Calculated properties

At the DFT-LDA level, RP-phase Ca4Zr3O10 (stress-free, space group P21/c, the ideal Ruddlesden-Popper cell's axes a ≤ b, single domain at 0 K and fixed strain) (remark: the Ruddlesden-Popper cell can't hold tilts that may lower it) shows an ε_a(0) of 25.6, an ε_b(0) of 25.6 and a static k value in the c direction of 23.7.
At the RPBE//rev-vdW-DF2 level, dissociation of adsorbed IrI into adsorbed Ir and adsorbed I on Al/Ir-terminated IrAl(110) shows a forward barrier E_a,fwd, referenced to the adsorbed reactant of 0.53 eV.
At the transition-state theory on r2SCAN+rVV10 level, HfCl4 adsorbed on a full inhibitor layer of (dimethylamino)trimethylsilane (bound by SiMe3(NMe2) + H* → SiC3H9* + C2H7N; 2.5 per nm²), less one molecule per cell, on a-HfO2 (6.7 OH/nm²) (1.19 nm² slab cell, gas phase at 10 Pa) (remark: not checked against measurements; one patch of a glass that a learned potential made; with estimated vibrations) shows a log10 of the fractional coverage of physisorbed or chemisorbed intact molecules in equilibrium with the gas at 250 °C, not counting reactions of 0.0.
According to HSE06 hybrid DFT, Cl_O in amorphous In-Ga-Zn-O (In:Ga:Zn = 3:2:1) (site: O, original bond lengths: O–Ga 1.88 and 1.89 Å, O–In 2.25 and 2.29 Å) (remark: a learned potential made the glass; not checked against measurements; one site in one model) has an O vacancy filling energy relative to ½Cl2 (q = 0 empty, q = +1 filled, E_F at the CBM, negative if exothermic) of -0.92 eV and an O vacancy filling energy relative to ½Cl2 (q = +2 empty, q = +1 filled, E_F at the CBM, negative if exothermic) of -1.33 eV.
According to r2SCAN+rVV10, the band of the Si-O stretch of O bonded to Hf and Si (one mode per cell) at the reacting site before the step O-H* + O-Hf(NEtMe)3* → (O)2Hf(NEtMe)2* + HNEtMe (earlier: Hf(NEtMe)4 binds at O-H and loses NEtMe as HNEtMe) on amorphous SiO2 with a surface OH density of 4.1 nm⁻² (cell area 1.5 nm²) (remark: not checked against measurements; one small patch, and a learned potential made the glass) has an IR intensity per cell with the field normal to the surface of 250 km/mol.
At the RPBE + harmonic transition-state theory on rescaled rev-vdW-DF2 geometries and vibrations level, outward N diffusion at Al-terminated θ-CuAl2(001) (most weakly bound atom of a 9.6 atoms/nm² N adlayer (7 per cell), the rest remaining adsorbed, from its most stable site at a depth of 2.15–4.3 Å to its most stable subsurface site within 2.15 Å of the surface) (remark: not checked against measurements; the layer reconstructs the surface, and other reconstructions may be lower; a whole plane shifted sideways, so it may depend on the slab's size; metastable, as a structure with another adatom moved lies lower; a lower minimum on the inner side makes the barrier from there higher; the saddle leads to a state with another adatom moved) shows a rate constant at 200 °C expressed as log₁₀(k/s⁻¹) of 1.7, a rate constant at 300 °C expressed as log₁₀(k/s⁻¹) of 3.7 and a rate constant at 400 °C expressed as log₁₀(k/s⁻¹) of 5.1.
At the PBEsol (partly with r2SCAN force constants) + T-matrix and Boltzmann transport level, P substituting for O in ZnInGaO4 (No. 160) (1 × 10²⁰ cm⁻³ defects in charge state +1, phosphorus relaxed away from the oxygen site surrounded by 3 Ga and 1 Zn, ordered structural model, phonon scattering by carriers ignored, mean over crystal directions) (remark: the same calculation in r2SCAN missed its lab check on dopants that give free carriers; the real, disordered material conducts heat much less well) shows a κ_lat at room temperature with the defects modeled as pure mass disorder of 23.1 W m-1 K-1.
At the r2SCAN+rVV10 level, N2 adsorbed on a bare GaN(10-10) slab (molecular adsorption, coverage 1.01 nm⁻²) shows an adsorbate net charge from Bader analysis of 0.00 e and an adsorption-induced vacuum level shift of -0.28 eV.
At the DFT-LDA level, ZrO2 in the polar orthorhombic phase (space group Pca2_1, No. 29) with uncompensated V_O on 1.56% of O sites ((001) layer strained +2% along both in-plane axes, Zr32O63 cell, single ferroelectric domain, long axis labeled 1, polarized along axis 3 relative to the fluorite structure) (remark: not checked against measurements) shows a 33 component of the piezoelectric stress tensor e of -2.54 C/m², a 31 component of the piezoelectric stress tensor e of -2.05 C/m², a 32 component of the piezoelectric stress tensor e of -1.90 C/m², a 15 component of the piezoelectric stress tensor e of -0.41 C/m² and a 24 component of the piezoelectric stress tensor e of 0.62 C/m².
At the GGA-PBEsol level, the band of the umbrella of SiH3 bonded to Si (one mode per cell) at the reacting site after the step Si2H6(g) → Si2H5* + H* (at the two atoms of one dimer (bare Si and bare Si)) on Si(001)-(2×1) surface terminated with hydrogen except at the reaction site (cell area 2.4 nm²) (remark: the product may have lower forms) shows a harm. freq. of 812 cm^-1.
According to scalar-relativistic r2SCAN, the K + Tc system (two neutral atoms in free space) (state: lowest found, ratio: interaction energy / unscreened nuclear repulsion energy) (remark: not checked against measurements; r2SCAN's free Tc atom has a configuration that isn't the lowest in CCSD(T)) has an interatomic screening function at 2.6 Å separation of -8.82e-05.
At the B3LYP-D4/C-PCM level, the third intermediate in the aqueous cleavage of the Si-O bond of Si(OH)F2-OSiH3 (a cluster model of SiO2) by H2F3⁻ (3 further explicit waters, etchant at 1 mol/L, associative path; at this point: adduct) shows a Si–O_LG distance (LG: leaving group) of 1.821 angstrom.
According to LAK on r2SCAN geometries, an In atom (bonded to 6 O at 2.03 to 2.41 Å) in amorphous In-Ga oxide (In:Ga = 1:1) (defect-free, quenched sample 1) (remark: such values missed their lab check, which had only other elements; a learned potential made the glass) has a ¹¹⁵In quadrupolar coupling constant C_Q of -296 MHz.
At the r2SCAN meta-GGA level, wurtzite GaN with La on 16.7% of the cation sites ((0001) film at -3% biaxial strain, one quasi-random Ga40La8N48 cell, single domain) (remark: not checked against measurements) shows a second-order elastic constant C11 of 287 GPa, a second-order elastic constant C12 of 156 GPa, a second-order elastic constant C13 of 114 GPa, a second-order elastic constant C33 of 319 GPa and a second-order elastic constant C44 of 59 GPa.
At the PBE0-D3(BJ) on r2SCAN+rVV10 geometries level, the reaction Si-O + H2O → Si-OH + H-O of one molecule with one Si-O bond in amorphous SiO2 with one OH group to six Si (modelled as Si36O75H6) (at one 1.64 Å bond picked for a low transition state, with the attacked Si bonded to 4 O, and the leaving O to 2 Si at an angle of 120° to the bond) (remark: the glass is a bond-switching model) shows a calculated electronic gap of the cell at k = 0 before the gas molecule enters of 8.18 eV, a calculated Γ-point band gap of the supercell in the pre-reaction complex of 7.34 eV, a calculated transition-state band gap at Γ of 8.02 eV and a calculated product-state energy gap of the cell at the Gamma point of 8.05 eV.
At the RPBE//rev-vdW-DF2 level, deposition of solid Mo from gaseous Mo(PF3)6 and CH3OH by Mo(PF3)6 + 9 CH3OH → Mo + 9 CO + 6 PH3 + 18 HF, with all other species gaseous (remark: this method missed its lab check, putting depositions too far uphill) shows a reaction energy without zero-point or thermal corrections of 20.81 eV, a ΔG at 200 °C with each gas at 1 bar of 1.82 eV, a ΔG at 300 °C with each gas at 1 bar of -1.54 eV and a ΔG at 400 °C with each gas at 1 bar of -4.90 eV.
According to r2SCAN meta-GGA, interstitial F in m-ZrO2 (most stable configuration of each charge state) (remark: not checked against measurements) has a min eig(P_ij), elastic dipole tensor, q = -1, E_F − E_VBM = 0 (positive for expansion) of 0.9 eV, a median eigenvalue of P_ij for q = -1 and E_F = E_v (positive = lattice expansion) of 3.4 eV and a largest elastic dipole eigenvalue at charge -1, Fermi energy at the valence-band maximum (positive if the lattice expands) of 6.6 eV.
At the HSE06 hybrid DFT level, an O vacancy near the interface of SiO2 on the polar faces of GaN (5.9 Å into the amorphous SiO2 from interface 2, the N face, (000-1), of GaN against SiO2, at a site bonded to 2 Si) (remark: one site in one model; includes a wider rearrangement of the stack; not converged with the cell's size; this method missed its lab check) shows a U_eff (q = +1) of -0.84 eV.
According to LC-ωPBE-D3(BJ)/SMD//B3LYP-D4, the aqueous oxidation of the Si-Sb bond of SiH2(OH)-SbH2 (a cluster model of antimony-doped silicon) by H2O2 (3 additional explicit water molecules, 1 M etchant, stepwise oxidation) (remark: this method missed its lab check) has a complexation free energy at 25 °C (reactant complex minus separated reactants) of 24.7 kJ mol⁻¹, a G(first intermediate, adduct) − G(separated reactants) at 25 °C of 77.4 kJ mol⁻¹, a Gibbs free energy of TS2 (Si–Sb bond cleavage) relative to the separated reactants at 25 °C of 86.6 kJ mol⁻¹, a free energy of intermediate 2, with the bond cleaved and a new group on the centre, relative to the isolated reactants at 25 °C of 75.1 kJ mol⁻¹, a Gibbs energy of the third transition state relative to the separated reactants (Sb-O forms, O-O breaks and H transfer, 25 °C) of 107.4 kJ/mol and a Gibbs energy ΔG of the post-reactive complex relative to the reactants at infinite separation (25 °C) of -401.8 kJ mol⁻¹.
At the transition-state theory on r2SCAN+rVV10 level, the reaction O-H* + PH2(tBu) → O-PH(tBu)* + H2 (PH2(tBu) = (tert-butyl)phosphine) on a-Al2O3 (7.2 OH/nm²) (1.11 nm² slab cell, gas phase at 10 Pa) (remark: this method missed its lab check on sticking probabilities; a lower path may exist; one patch of a glass that a learned potential made; the slab has a lower form; with estimated vibrations) shows a log10(net TOF / s⁻¹) at 150 °C, without competing reactions of -19.7, a log10(net TOF / s⁻¹) at 250 °C, without competing reactions of -16.2, a log10(net TOF / s⁻¹) at 350 °C, without competing reactions of -13.8 and a log10(net TOF / s⁻¹) at 450 °C, without competing reactions of -12.1.
According to transition-state theory on r2SCAN+rVV10, methoxytrimethylsilane adsorbed on clean Ru(0001) surface (1.01 nm² supercell) has an E_a(molecular desorption, 250 °C) in the Arrhenius rate law of 0.99 eV, a lg(A/s⁻¹) for desorption of the undissociated molecule, T = 250 °C of 18.0, a log10[k_des,mol (s⁻¹)] at 150 °C of 6.1, a log10[k_des,mol (s⁻¹)] at 250 °C of 8.4, a log10[k_des,mol (s⁻¹)] at 350 °C of 9.9 and a log10[k_des,mol (s⁻¹)] at 450 °C of 11.0.
According to HSE06 ΔSCF on r2SCAN geometries, an O atom (of a hydroxyl; neighbours Zn at 1.97 Å (which has 4 O), Zn at 2.07 Å (4 O), Zn at 2.15 Å (4 O); H at 1.006 Å; 1.01 Å from the defect) at interstitial H (charge +1; as a hydroxyl; nearest metals Zn at 2.4 Å, Zn at 2.5 Å, Zn at 2.6 Å, In at 2.7 Å and Zn at 2.8 Å) in amorphous oxide of In and Zn in the atomic ratio 1:3 (remark: a learned potential made the glass; includes a lasting rearrangement of the glass; without the cell's charged background, about 0.2 eV higher per unit of positive charge) has an O 1s core-level binding energy shift relative to the O average in the defect-free film of 1.56 eV.
At the RPBE level, one adsorbed Ru atom on an Co(0001) substrate shows a nearest Co neighbor distance in the transition-state geometry of the most favorable hop of 2.31 angstrom, an adatom z coordinate at the saddle point of the easiest hop, with the clean surface's topmost atom at z = 0 of 1.83 angstrom, a Bader charge at the saddle point of the lowest-barrier hop of -0.12 e and an unsigned Hirshfeld spin moment of the adatom in the transition state for the easiest hop of 2.08 μB.
At the ωB97M-V/SMD//B3LYP-D4 level, HF-mediated B–N bond scission in the SiBN model cluster B(OH)2-NHSiH3 in water (3 additional explicit H₂O, etchant at 1 mol L⁻¹, associative reaction path) (remark: this method missed its lab check) shows an E_el(reactant complex) − E_el(separated reactants) of -26.8 kJ mol⁻¹, a TS1 electronic energy relative to infinitely separated reactants (B-F bond forming, H transferring) of 21.8 kJ mol⁻¹, an electronic energy change from the separated reactants to the first intermediate (adduct) of -8.0 kJ mol⁻¹, an electronic energy ΔE of the second TS (transfer of 2 H) measured from the separated reactants of 2.7 kJ mol⁻¹, an INT2 (adduct) electronic energy relative to infinitely separated reactants of -65.7 kJ mol⁻¹ and an electronic energy of the third transition state (B–N bond breaking) with respect to the separated reactants of -35.3 kJ mol⁻¹.